DFT results

Crystal; Space group; Theory; Remark; Result
Hg2Mg2S3Te; P4mm, no. 99; PET-OMat-S (machine-learned potential); without LO-TO splitting; top optical phonon 333 cm⁻¹
BaTa2Se2S4; Cm; hybrid DFT (HSE06); -; calculated band gap 1.75 eV
Ti4B2SnPb; P2/m, no. 10; DFT (LDA); -; calculated band gap 0.00 eV
CAl4Cl6O; R3m, no. 160; DFT (LDA); doubtful; hole mass (harmonic mean over directions) 1.510 m_e